Computed values

Pd3Sb2(0 1 0) [Ibam], film thickness 10.9 Å
functional: r2SCAN
surface energy: 0.6 J/m2

SrAg2Zn2 [P4/nmm], (100) surface, 6.7 Å film
functional: r2SCAN
surface energy: 0.8 J/m2

In3Se(10-10) [R-3m], film thickness 4.5 Å
functional: HSE06
remark: doubtful: it includes the strain energy of another functional's geometry
surface energy: 0.3 J/m2

GaAl4N5 [Immm], (001) surface, 14.4 Å film
functional: PBEsol
surface energy: 3.3 J/m2

Pd2TaZn(1 1 0) [P4/mmm], film thickness 4.0 Å
functional: r2SCAN
surface energy: 2.0 J/m2

Al3Ni4Zn(1 1 0) [P4/mmm], film thickness 8.1 Å
functional: SG4
remark: doubtful: it includes the strain energy of another functional's geometry
surface energy: 1.9 J/m2

Mg5NiPd4(1 1 0) [P4/mmm], film thickness 8.5 Å
functional: BEEF-vdW
remark: doubtful: it includes the strain energy of another functional's geometry
surface energy: 1.2 J/m2

VFeGa [I4mm], (110) surface, 10.0 Å film
functional: r²SCAN+rVV10
surface energy: 2.2 J/m2

Ba3ZnN2O [P4/mmm], (110) surface, 5.7 Å film
functional: HSE06
surface energy: 0.3 J/m2

GaNiZr4(1 0 1) [P4/mcc], film thickness 6.1 Å
functional: HSE06
remark: doubtful: it includes the strain energy of another functional's geometry
surface energy: 1.8 J/m2

Nb4AuSiC2 [P-6m2], (11-20) surface, 6.3 Å film
functional: HSE06
remark: doubtful: it includes the strain energy of another functional's geometry
surface energy: 2.5 J/m2

AgAlZr(1 1 0) [Cmcm], film thickness 9.1 Å
functional: r²SCAN+SOC
surface energy: 1.8 J/m2

Ba2ClInO3(1 0 0) [P4/nmm], film thickness 10.5 Å
functional: SevenNet-0 (machine-learned potential)
surface energy: 0.6 J/m2

Mg2Au3Cu [Cmmm], (010) surface, 13.4 Å film
functional: WC
remark: doubtful: it includes the strain energy of another functional's geometry
surface energy: 1.2 J/m2

GeRu2Ta(1 0 0) [I4/mmm], film thickness 4.1 Å
functional: PBEsol
surface energy: 2.4 J/m2

FeGeHf(1 0 0) [P4/nmm], film thickness 9.6 Å
functional: PBEsol
surface energy: 2.4 J/m2

HfSb2ScTi2(1 0 0) [I4mm], film thickness 7.9 Å
functional: HSE06
remark: doubtful: it includes the strain energy of another functional's geometry
surface energy: 1.7 J/m2

As2CsRu2(1 0 1) [I4/mmm], film thickness 11.6 Å
functional: r²SCAN+D3(BJ)-ATM
surface energy: 1.2 J/m2

Ir5Pt(1 1 0) [P4/mmm], film thickness 3.8 Å
functional: HSE06
remark: doubtful: it includes the strain energy of another functional's geometry
surface energy: 3.1 J/m2

PdAgF4 [P21/c], (001) surface, 8.4 Å film
functional: PBEsol
surface energy: 0.3 J/m2

Ge4Ni(0 0 1) [P4/nbm], film thickness 10.4 Å
functional: PET-OMat-S (machine-learned potential)
surface energy: 0.6 J/m2

GaRh2SiY(1 0 0) [P4/nmm], film thickness 8.1 Å
functional: HSE06
remark: doubtful: it includes the strain energy of another functional's geometry
surface energy: 1.6 J/m2

AgInPdZn(1 1 0) [F-43m], film thickness 9.0 Å
functional: PBEsol
surface energy: 0.9 J/m2

InGeGaTe3 [P3m1], (11-20) surface, 4.2 Å film
functional: r2SCAN
remark: doubtful: it includes the strain energy of another functional's geometry
surface energy: 0.1 J/m2

ordered In0.5GaAl0.5S3(0 0 1) [C2/c], film thickness 12.4 Å
functional: r²SCAN+SOC
surface energy: 0.5 J/m2

NiPdSn4(1 0 1) [P4/mmm], film thickness 7.3 Å
functional: MACE-MPA-0 (machine-learned potential)
surface energy: 0.5 J/m2

PdSn(10-10) [P6_3/mmc], film thickness 3.5 Å
functional: N12
remark: doubtful: it includes the strain energy of another functional's geometry
surface energy: 0.9 J/m2

CaGe6Ni4(0 0 1) [I-42m], film thickness 8.7 Å
functional: HSE06
remark: doubtful: it includes the strain energy of another functional's geometry
surface energy: 0.7 J/m2

ordered AlAs0.4Sb0.6(0 1 0) [Cm], film thickness 6.3 Å
functional: PET-OMat-S (machine-learned potential)
surface energy: 0.6 J/m2

NaAgF2 [C2/m], (100) surface, 10.9 Å film
functional: HSE06
surface energy: 0.2 J/m2

IrSbTe(0 0 1) [P2_13], film thickness 12.8 Å
functional: r2SCAN
surface energy: 1.1 J/m2

FeMg4Rh5(1 0 1) [P4/mmm], film thickness 12.0 Å
functional: PBEsol
surface energy: 2.1 J/m2